| formula | system | method | remark | result |
|---|---|---|---|---|
| amorphous Ga-Zn-O with Ga:Zn = 5:1 | O vacancy holding one H (charge 0; as H on metal; the missing O was bonded to 3 Ga; nearest metals Ga at 1.7 Å, Ga at 2.2 Å, Ga at 2.3 Å, Zn at 3.2 Å and Ga at 3.5 Å) | HSE06 on r2SCAN geometries | not checked against measurements; a learned potential made the glass; this form is never the stable one in HSE06 | rms width of the whole ESR spectrum from In, Ga and H hyperfine coupling 117.2 mT; overall ESR hyperfine broadening from In, Ga and H nuclei (standard deviation σ, single dominant nucleus excluded) 33.7 mT; effective fraction of the ~170-atom cell over which the spin is delocalised (participation ratio) 0.034 |
| amorphous 2:1:2 indium-gallium-zinc oxide | O vacancy (charge +1; the missing O was bonded to 1 In, 1 Ga and 1 Zn; nearest metals Ga at 1.8 Å, Zn at 1.9 Å, In at 2.4 Å, Zn at 3.3 Å and Zn at 3.4 Å) | DFT (r2SCAN) | not checked against measurements; a learned potential made the glass; this form is never the stable one in HSE06 | rms width of the whole ESR spectrum from In, Ga and H hyperfine coupling 30.0 mT; overall ESR hyperfine broadening from In, Ga and H nuclei (standard deviation σ, single dominant nucleus excluded) 8.1 mT; effective fraction of the ~160-atom cell over which the spin is delocalised (participation ratio) 0.060 |
| amorphous In-Ga-O with In:Ga = 1:5 | interstitial H (charge 0; as a hydroxyl; nearest metals Ga at 2.1 Å, Ga at 2.4 Å, In at 2.7 Å, Ga at 2.7 Å and Ga at 3.3 Å) | LAK on r2SCAN geometries | not checked against measurements; a learned potential made the glass; this form is never the stable one in HSE06 | rms width of the whole ESR spectrum from In, Ga and H hyperfine coupling 120.7 mT; overall ESR hyperfine broadening from In, Ga and H nuclei (standard deviation σ, single dominant nucleus excluded) 9.3 mT; effective fraction of the ~180-atom cell over which the spin is delocalised (participation ratio) 0.025 |
| amorphous 1:1:2 indium-gallium-zinc oxide | O vacancy (charge +1; the missing O was bonded to 1 Ga and 2 Zn; nearest metals Ga at 1.8 Å, Zn at 2.0 Å, Zn at 2.4 Å, Zn at 3.5 Å and Zn at 3.7 Å) | LAK on r2SCAN geometries | not checked against measurements; a learned potential made the glass; this form is never the stable one in HSE06 | rms width of the whole ESR spectrum from In, Ga and H hyperfine coupling 58.6 mT; overall ESR hyperfine broadening from In, Ga and H nuclei (standard deviation σ, single dominant nucleus excluded) 8.2 mT; effective fraction of the ~160-atom cell over which the spin is delocalised (participation ratio) 0.050 |
| a-InGaZnO₄ | O vacancy (charge +1; the missing O was bonded to 1 Ga and 3 Zn; nearest metals Ga at 1.6 Å, Zn at 2.0 Å, Zn at 2.7 Å, Zn at 2.8 Å and Ga at 3.6 Å) | DFT (r2SCAN) | not checked against measurements; a learned potential made the glass; this form is never the stable one in HSE06 | rms width of the whole ESR spectrum from In, Ga and H hyperfine coupling 77.7 mT; overall ESR hyperfine broadening from In, Ga and H nuclei (standard deviation σ, single dominant nucleus excluded) 3.6 mT; effective fraction of the ~170-atom cell over which the spin is delocalised (participation ratio) 0.036 |
| amorphous 1:4:1 indium-gallium-zinc oxide | interstitial H (charge 0; as a hydroxyl; nearest metals Ga at 2.1 Å, Ga at 2.4 Å, Zn at 2.4 Å, Ga at 2.6 Å and Ga at 3.3 Å) | DFT (r2SCAN) | not checked against measurements; a learned potential made the glass; it may ionize in a larger cell; this form is never the stable one in HSE06 | rms width of the whole ESR spectrum from In, Ga and H hyperfine coupling 82.9 mT; overall ESR hyperfine broadening from In, Ga and H nuclei (standard deviation σ, single dominant nucleus excluded) 9.6 mT; effective fraction of the ~170-atom cell over which the spin is delocalised (participation ratio) 0.033 |
| amorphous 1:2:1 indium-gallium-zinc oxide | O vacancy (charge +1; the missing O was bonded to 1 In, 1 Ga and 1 Zn; nearest metals In at 1.9 Å, Zn at 2.0 Å, Ga at 2.6 Å, Ga at 3.7 Å and Ga at 3.9 Å) | HSE06 on r2SCAN geometries | not checked against measurements; a learned potential made the glass; this form is never the stable one in HSE06 | rms width of the whole ESR spectrum from In, Ga and H hyperfine coupling 608.6 mT; overall ESR hyperfine broadening from In, Ga and H nuclei (standard deviation σ, single dominant nucleus excluded) 2.1 mT; effective fraction of the ~170-atom cell over which the spin is delocalised (participation ratio) 0.021 |
| amorphous In-Ga-Zn oxide (In:Ga:Zn = 2:1:3) | interstitial H (charge 0; as H on metal; nearest metals Zn at 1.8 Å, Zn at 1.9 Å, Zn at 2.6 Å, Ga at 2.6 Å and Zn at 3.0 Å) | HSE06 on r2SCAN geometries | not checked against measurements; a learned potential made the glass; the structure isn't a minimum in HSE06; this form is never the stable one in HSE06 | rms width of the whole ESR spectrum from In, Ga and H hyperfine coupling 18.1 mT; overall ESR hyperfine broadening from In, Ga and H nuclei (standard deviation σ, single dominant nucleus excluded) 3.1 mT; effective fraction of the ~160-atom cell over which the spin is delocalised (participation ratio) 0.036 |
| amorphous In-Ga-Zn oxide (In:Ga:Zn = 1:1:4) | O vacancy holding one H (charge 0; as H on metal; the missing O was bonded to 2 Ga and 2 Zn; nearest metals Zn at 1.4 Å, Ga at 1.9 Å, Ga at 2.3 Å, Zn at 2.6 Å and Zn at 3.0 Å) | LAK on r2SCAN geometries | not checked against measurements; a learned potential made the glass; this form is never the stable one in HSE06 | rms width of the whole ESR spectrum from In, Ga and H hyperfine coupling 49.3 mT; overall ESR hyperfine broadening from In, Ga and H nuclei (standard deviation σ, single dominant nucleus excluded) 5.4 mT; effective fraction of the ~160-atom cell over which the spin is delocalised (participation ratio) 0.049 |
| amorphous Ga-Zn-O with Ga:Zn = 1:1 | O vacancy (charge +1; the missing O was bonded to 1 Ga and 3 Zn; nearest metals Ga at 1.8 Å, Zn at 2.1 Å, Zn at 2.7 Å, Ga at 2.8 Å and Zn at 3.1 Å) | LAK on r2SCAN geometries | not checked against measurements; a learned potential made the glass; this form is never the stable one in HSE06 | rms width of the whole ESR spectrum from In, Ga and H hyperfine coupling 121.5 mT; overall ESR hyperfine broadening from In, Ga and H nuclei (standard deviation σ, single dominant nucleus excluded) 4.2 mT; effective fraction of the ~160-atom cell over which the spin is delocalised (participation ratio) 0.029 |
| amorphous Ga-Zn-O with Ga:Zn = 1:2 | O vacancy holding one H (charge 0; as H on metal; the missing O was bonded to 1 Ga and 3 Zn; nearest metals Ga at 2.0 Å, Zn at 2.0 Å, Zn at 2.3 Å, Zn at 2.6 Å and Ga at 3.5 Å) | DFT (r2SCAN) | not checked against measurements; a learned potential made the glass; this form is never the stable one in HSE06 | rms width of the whole ESR spectrum from In, Ga and H hyperfine coupling 125.5 mT; overall ESR hyperfine broadening from In, Ga and H nuclei (standard deviation σ, single dominant nucleus excluded) 2.3 mT; effective fraction of the ~160-atom cell over which the spin is delocalised (participation ratio) 0.027 |
| amorphous In-Ga-O with In:Ga = 1:2 | O vacancy (charge +1; the missing O was bonded to 1 In and 3 Ga; nearest metals Ga at 1.8 Å, Ga at 1.8 Å, Ga at 2.3 Å, In at 2.8 Å and Ga at 3.1 Å) | LAK on r2SCAN geometries | not checked against measurements; a learned potential made the glass; this form is never the stable one in HSE06 | rms width of the whole ESR spectrum from In, Ga and H hyperfine coupling 89.1 mT; overall ESR hyperfine broadening from In, Ga and H nuclei (standard deviation σ, single dominant nucleus excluded) 17.1 mT; effective fraction of the ~180-atom cell over which the spin is delocalised (participation ratio) 0.036 |
| amorphous 1:3:6 indium-gallium-zinc oxide | O vacancy (charge +1; the missing O was bonded to 2 Ga and 2 Zn; nearest metals Ga at 1.8 Å, Zn at 2.2 Å, Zn at 2.4 Å, Ga at 3.0 Å and Zn at 3.1 Å) | LAK on r2SCAN geometries | not checked against measurements; a learned potential made the glass; it may ionize in a larger cell; this form is never the stable one in HSE06 | rms width of the whole ESR spectrum from In, Ga and H hyperfine coupling 73.2 mT; overall ESR hyperfine broadening from In, Ga and H nuclei (standard deviation σ, single dominant nucleus excluded) 14.8 mT; effective fraction of the ~150-atom cell over which the spin is delocalised (participation ratio) 0.045 |
| amorphous 1:3:2 indium-gallium-zinc oxide | O vacancy holding one H (charge 0; as H on metal; the missing O was bonded to 2 In and 1 Ga; nearest metals In at 1.7 Å, In at 2.0 Å, Ga at 2.2 Å, Zn at 3.4 Å and Zn at 3.5 Å) | DFT (r2SCAN) | not checked against measurements; a learned potential made the glass; this form is never the stable one in HSE06 | rms width of the whole ESR spectrum from In, Ga and H hyperfine coupling 481.3 mT; overall ESR hyperfine broadening from In, Ga and H nuclei (standard deviation σ, single dominant nucleus excluded) 57.8 mT; effective fraction of the ~170-atom cell over which the spin is delocalised (participation ratio) 0.037 |
| amorphous 3:1:2 indium-gallium-zinc oxide | interstitial H (charge 0; as H on metal; nearest metals Zn at 1.9 Å, In at 2.1 Å, In at 2.4 Å, Zn at 2.8 Å and In at 3.3 Å) | LAK on r2SCAN geometries | not checked against measurements; a learned potential made the glass; the structure isn't a minimum in HSE06; this form is never the stable one in HSE06 | rms width of the whole ESR spectrum from In, Ga and H hyperfine coupling 28.2 mT; overall ESR hyperfine broadening from In, Ga and H nuclei (standard deviation σ, single dominant nucleus excluded) 17.1 mT; effective fraction of the ~170-atom cell over which the spin is delocalised (participation ratio) 0.047 |
| amorphous 2:1:1 indium-gallium-zinc oxide | O vacancy (charge +1; the missing O was bonded to 3 In and 1 Ga; nearest metals In at 1.9 Å, In at 2.0 Å, Ga at 2.4 Å, In at 2.8 Å and Zn at 3.3 Å) | HSE06 on r2SCAN geometries | not checked against measurements; a learned potential made the glass; it may ionize in a larger cell; this form is never the stable one in HSE06 | rms width of the whole ESR spectrum from In, Ga and H hyperfine coupling 443.8 mT; overall ESR hyperfine broadening from In, Ga and H nuclei (standard deviation σ, single dominant nucleus excluded) 38.5 mT; effective fraction of the ~170-atom cell over which the spin is delocalised (participation ratio) 0.037 |
| amorphous Ga2O3 | O vacancy holding one H (charge 0; as H on metal; the missing O was bonded to 2 Ga; nearest metals Ga at 1.2 Å, Ga at 2.2 Å, Ga at 3.2 Å, Ga at 3.5 Å and Ga at 3.5 Å) | DFT (r2SCAN) | not checked against measurements; a learned potential made the glass; this form is never the stable one in HSE06 | rms width of the whole ESR spectrum from In, Ga and H hyperfine coupling 61.2 mT; overall ESR hyperfine broadening from In, Ga and H nuclei (standard deviation σ, single dominant nucleus excluded) 11.1 mT; effective fraction of the ~180-atom cell over which the spin is delocalised (participation ratio) 0.025 |
| amorphous In-Zn-O with In:Zn = 1:1 | O vacancy (charge +1; the missing O was bonded to 2 In and 1 Zn; nearest metals In at 1.9 Å, In at 2.0 Å, Zn at 2.1 Å, Zn at 3.4 Å and Zn at 3.4 Å) | LAK on r2SCAN geometries | not checked against measurements; a learned potential made the glass; it may ionize in a larger cell; this form is never the stable one in HSE06 | rms width of the whole ESR spectrum from In, Ga and H hyperfine coupling 316.0 mT; overall ESR hyperfine broadening from In, Ga and H nuclei (standard deviation σ, single dominant nucleus excluded) 57.9 mT; effective fraction of the ~160-atom cell over which the spin is delocalised (participation ratio) 0.057 |
| amorphous In-Ga-Zn oxide (In:Ga:Zn = 3:1:1) | O vacancy (charge +1; the missing O was bonded to 2 In and 2 Zn; nearest metals Zn at 1.7 Å, In at 2.1 Å, Zn at 2.3 Å, In at 2.4 Å and In at 3.8 Å) | HSE06 on r2SCAN geometries | not checked against measurements; a learned potential made the glass; it may ionize in a larger cell; this form is never the stable one in HSE06 | rms width of the whole ESR spectrum from In, Ga and H hyperfine coupling 280.1 mT; overall ESR hyperfine broadening from In, Ga and H nuclei (standard deviation σ, single dominant nucleus excluded) 16.8 mT; effective fraction of the ~170-atom cell over which the spin is delocalised (participation ratio) 0.046 |
| amorphous In-Ga-O with In:Ga = 1:1 | O vacancy (charge +1; the missing O was bonded to 3 In and 1 Ga; nearest metals Ga at 1.8 Å, In at 2.3 Å, In at 2.6 Å, In at 2.7 Å and Ga at 3.6 Å) | LAK on r2SCAN geometries | not checked against measurements; a learned potential made the glass; this form is never the stable one in HSE06 | rms width of the whole ESR spectrum from In, Ga and H hyperfine coupling 99.4 mT; overall ESR hyperfine broadening from In, Ga and H nuclei (standard deviation σ, single dominant nucleus excluded) 17.3 mT; effective fraction of the ~180-atom cell over which the spin is delocalised (participation ratio) 0.033 |
| amorphous 4:1:1 indium-gallium-zinc oxide | O vacancy (charge +1; the missing O was bonded to 2 In and 1 Ga; nearest metals In at 1.9 Å, In at 2.0 Å, Ga at 2.8 Å, In at 3.2 Å and In at 4.0 Å) | HSE06 on r2SCAN geometries | not checked against measurements; a learned potential made the glass; it may ionize in a larger cell; this form is never the stable one in HSE06 | rms width of the whole ESR spectrum from In, Ga and H hyperfine coupling 307.3 mT; overall ESR hyperfine broadening from In, Ga and H nuclei (standard deviation σ, single dominant nucleus excluded) 167.4 mT; effective fraction of the ~170-atom cell over which the spin is delocalised (participation ratio) 0.054 |
| amorphous In-Zn oxide (In:Zn = 5:1) | O vacancy (charge +1; the missing O was bonded to 2 In and 1 Zn; nearest metals In at 1.6 Å, Zn at 2.1 Å, In at 2.5 Å, In at 2.6 Å and Zn at 2.7 Å) | LAK on r2SCAN geometries | not checked against measurements; a learned potential made the glass; it may ionize in a larger cell; this form is never the stable one in HSE06 | rms width of the whole ESR spectrum from In, Ga and H hyperfine coupling 194.2 mT; overall ESR hyperfine broadening from In, Ga and H nuclei (standard deviation σ, single dominant nucleus excluded) 34.6 mT; effective fraction of the ~170-atom cell over which the spin is delocalised (participation ratio) 0.069 |
| amorphous In-Ga-Zn oxide (In:Ga:Zn = 2:3:1) | O vacancy (charge +1; the missing O was bonded to 1 In, 1 Ga and 1 Zn; nearest metals Ga at 1.7 Å, Zn at 2.0 Å, In at 2.1 Å, In at 3.2 Å and Zn at 3.5 Å) | HSE06 on r2SCAN geometries | not checked against measurements; a learned potential made the glass; this form is never the stable one in HSE06 | rms width of the whole ESR spectrum from In, Ga and H hyperfine coupling 588.6 mT; overall ESR hyperfine broadening from In, Ga and H nuclei (standard deviation σ, single dominant nucleus excluded) 22.9 mT; effective fraction of the ~170-atom cell over which the spin is delocalised (participation ratio) 0.023 |
| amorphous In-Ga-Zn oxide (In:Ga:Zn = 4:2:3) | O vacancy holding one H (charge 0; as H on metal; the missing O was bonded to 2 In and 1 Zn; nearest metals In at 1.8 Å, Zn at 2.0 Å, In at 2.2 Å, In at 3.5 Å and Ga at 3.5 Å) | LAK on r2SCAN geometries | not checked against measurements; a learned potential made the glass; it may ionize in a larger cell; this form is never the stable one in HSE06 | rms width of the whole ESR spectrum from In, Ga and H hyperfine coupling 289.4 mT; overall ESR hyperfine broadening from In, Ga and H nuclei (standard deviation σ, single dominant nucleus excluded) 128.7 mT; effective fraction of the ~170-atom cell over which the spin is delocalised (participation ratio) 0.052 |
| amorphous In-Ga-Zn oxide (In:Ga:Zn = 3:2:1) | O vacancy (charge +1; the missing O was bonded to 3 In and 1 Ga; nearest metals Ga at 1.8 Å, In at 2.3 Å, In at 2.6 Å, In at 2.7 Å and In at 3.7 Å) | DFT (r2SCAN) | not checked against measurements; a learned potential made the glass; this form is never the stable one in HSE06 | rms width of the whole ESR spectrum from In, Ga and H hyperfine coupling 96.3 mT; overall ESR hyperfine broadening from In, Ga and H nuclei (standard deviation σ, single dominant nucleus excluded) 63.0 mT; effective fraction of the ~170-atom cell over which the spin is delocalised (participation ratio) 0.043 |
| a-In₂O₃ | O vacancy (charge +1; the missing O was bonded to 4 In; nearest metals In at 1.9 Å, In at 2.2 Å, In at 2.3 Å, In at 2.6 Å and In at 3.6 Å) | LAK on r2SCAN geometries | not checked against measurements; a learned potential made the glass; it may ionize in a larger cell; this form is never the stable one in HSE06 | rms width of the whole ESR spectrum from In, Ga and H hyperfine coupling 235.9 mT; overall ESR hyperfine broadening from In, Ga and H nuclei (standard deviation σ, single dominant nucleus excluded) 74.5 mT; effective fraction of the ~180-atom cell over which the spin is delocalised (participation ratio) 0.062 |
| amorphous Ga-Zn oxide (Ga:Zn = 2:1) | O vacancy holding two H (charge +1; as two H on metals; the missing O was bonded to 2 Ga and 1 Zn; nearest metals Zn at 1.8 Å, Ga at 1.9 Å, Ga at 2.2 Å, Ga at 3.0 Å and Ga at 3.3 Å) | LAK on r2SCAN geometries | not checked against measurements; a learned potential made the glass; the structure isn't a minimum in HSE06; this form is never the stable one in HSE06 | rms width of the whole ESR spectrum from In, Ga and H hyperfine coupling 15.2 mT; overall ESR hyperfine broadening from In, Ga and H nuclei (standard deviation σ, single dominant nucleus excluded) 9.0 mT; effective fraction of the ~170-atom cell over which the spin is delocalised (participation ratio) 0.051 |
| amorphous 5:1:6 indium-gallium-zinc oxide | O vacancy (charge +1; the missing O was bonded to 2 In, 1 Ga and 1 Zn; nearest metals Ga at 1.8 Å, In at 2.0 Å, Zn at 2.4 Å, In at 2.7 Å and In at 3.6 Å) | LAK on r2SCAN geometries | not checked against measurements; a learned potential made the glass; this form is never the stable one in HSE06 | rms width of the whole ESR spectrum from In, Ga and H hyperfine coupling 81.3 mT; overall ESR hyperfine broadening from In, Ga and H nuclei (standard deviation σ, single dominant nucleus excluded) 49.4 mT; effective fraction of the ~160-atom cell over which the spin is delocalised (participation ratio) 0.056 |
| amorphous Ga-Zn oxide (Ga:Zn = 1:5) | O vacancy (charge +1; the missing O was bonded to 4 Zn; nearest metals Zn at 1.8 Å, Zn at 2.0 Å, Zn at 2.2 Å, Zn at 2.7 Å and Zn at 3.6 Å) | HSE06 on r2SCAN geometries | not checked against measurements; a learned potential made the glass; this form is never the stable one in HSE06 | rms width of the whole ESR spectrum from In, Ga and H hyperfine coupling 0.4 mT; overall ESR hyperfine broadening from In, Ga and H nuclei (standard deviation σ, single dominant nucleus excluded) 0.3 mT; effective fraction of the ~150-atom cell over which the spin is delocalised (participation ratio) 0.066 |
| amorphous In-Ga-Zn oxide (In:Ga:Zn = 5:1:3) | O vacancy (charge +1; the missing O was bonded to 2 In and 2 Zn; nearest metals Zn at 2.0 Å, Zn at 2.0 Å, In at 2.5 Å, In at 2.7 Å and Zn at 2.8 Å) | DFT (r2SCAN) | not checked against measurements; a learned potential made the glass; it may ionize in a larger cell; this form is never the stable one in HSE06 | rms width of the whole ESR spectrum from In, Ga and H hyperfine coupling 24.3 mT; overall ESR hyperfine broadening from In, Ga and H nuclei (standard deviation σ, single dominant nucleus excluded) 20.4 mT; effective fraction of the ~170-atom cell over which the spin is delocalised (participation ratio) 0.069 |